- La2ZnPtO6 (P21/c), at 300 K: r2SCAN meta-GGA cubic anharmonic force as a percentage of the harmonic force at classical thermal displacements 17, percentage contribution of four-phonon processes to the scattering of heat-carrying phonons 6, percentage of lattice thermal conductivity from wave-like tunnelling 10
- NiU$_3$O$_{10}$ (P-1, triclinic), at 300 K: r²SCAN+U median mean free path (MFP) of heat-conducting phonons 29 nm, median group velocity v$_g$ of the heat carriers 2.5 km/s, median lifetime of the phonons responsible for heat conduction 10 ps
- Li$_2$CoGeS$_4$ (Pc, monoclinic): r²SCAN and HSE06 (remark: signs depend on the cell's orientation) piezoelectric matrix element e$_{31}$ (stress-charge form) -0.05 C/m2, piezoelectric matrix element e$_{32}$ (stress-charge form) 0.07 C/m2, piezoelectric matrix element e$_{33}$ (stress-charge form) 0.01 C/m2, piezoelectric matrix element e$_{35}$ (stress-charge form) 0.05 C/m2
- HfNF (P2$_1$/c, monoclinic), at 300 K: r2SCAN meta-GGA cutoff frequency for 50% of the phonon heat transport 82 cm^-1, cutoff frequency for 90% of the phonon heat transport 553 cm^-1
- Cs$_2$CuF$_4$ (Cmce, orthorhombic): r2SCAN meta-GGA mean Cs on-site force constant 43 N/m, mean Cu on-site force constant 244 N/m, mean F on-site force constant 80 N/m
- AgAuAl2O4 (P-6m2), holes: HSE06 with spin–orbit coupling S (300 K, doping 1e+18 cm⁻³) 618 uV/K, S (300 K, doping 1e+19 cm⁻³) 420 uV/K, S (300 K, doping 1e+20 cm⁻³) 227 uV/K, S (300 K, doping 1e+21 cm⁻³) 65 uV/K
- MnTa$_2$S$_6$ (C2/m, monoclinic): r²SCAN+rVV10 r.m.s. amplitude of vibration of sulfur parallel to the a axis at 298 K 0.101 angstrom, rms vibrational amplitude of S in the b direction at 298 K 0.085 angstrom, rms displacement of S along c at 298 K 0.088 angstrom
- dolomite-type MnSn(BO$_3$)$_2$: r²SCAN+U first moment of the normalized manganese partial phonon density of states 184 cm^-1, first moment of the normalized tin partial phonon density of states 208 cm^-1, first moment of the normalized boron partial phonon density of states 901 cm^-1, first moment of the normalized oxygen partial phonon density of states 521 cm^-1
- Pd$_3$P$_2$S$_8$ (P-3m1, trigonal): r²SCAN with spin–orbit coupling undoped a-axis Seebeck coefficient at 900 K -299 uV/K, intrinsic Seebeck coefficient along the c axis at 900 K -520 uV/K
- Pd3Ag2S (P4132), Pd 3d core level, reference: palladium, in space group 225: r2SCAN meta-GGA binding energy relative to the Fermi level 336.18 eV, ΔBE 1.10 eV, initial-state BE shift 0.48 eV, relaxation contribution to the binding energy shift 0.62 eV
- GaRhO$_3$ (R-3, rhombohedral): r2SCAN meta-GGA 1D u$_{rms}$(Ga) at 0 K 0.036 angstrom, 1D u$_{rms}$(Rh) at 0 K 0.028 angstrom, 1D u$_{rms}$(O) at 0 K 0.050 angstrom
- Ca$_2$MgAl$_2$Si$_3$O$_{12}$ (P1, triclinic), electrons: r²SCAN with spin–orbit coupling S (900 K, doping 1e+18 cm⁻³) -536 uV/K, S (900 K, doping 1e+19 cm⁻³) -340 uV/K, S (900 K, doping 1e+20 cm⁻³) -158 uV/K
- IrSiTe (P21/c): r2SCAN meta-GGA phonon cutoff frequency 476 cm^-1, DOS-weighted average phonon frequency ω$_{av}$ 216 cm^-1, first-moment Debye temperature 414 K, largest phonon DOS gap 84 cm^-1, zero-point energy 40.1 meV per atom, mass-specific isochoric heat capacity at 298 K 0.193 J/(g K)
- MgPdPt$_2$O$_6$ (Cmmm, orthorhombic), electrons: r²SCAN with spin–orbit coupling (remark: The undoped crystal's own electrons and holes change the coefficient by 10 μV/K or more up to 10¹⁹ per cm³ at 900 K, and the second set's often at heavier doping and lower temperature too. Those values, of which some even have their sign reversed, hang on the gap, and on giving electrons and holes the same relaxation time. r2SCAN usually makes a gap too narrow. HSE06 gives these bands a gap of 2.18 eV) S (900 K, doping 1e+18 cm⁻³) 42 uV/K, S (900 K, doping 1e+19 cm⁻³) -540 uV/K, S (900 K, doping 1e+20 cm⁻³) -413 uV/K, S (900 K, doping 1e+21 cm⁻³) -221 uV/K
- SiTe (Cmc2$_1$, orthorhombic): r²SCAN and r²SCAN+rVV10 ε(0) 13.0
- La3MnAlSe7 (P6_3, no. 173), at 300 K: r²SCAN+rVV10 cubic anharmonic force as a percentage of the harmonic force at classical thermal displacements 18, percentage contribution of four-phonon processes to the scattering of heat-carrying phonons 7, percentage of lattice thermal conductivity from wave-like tunnelling 16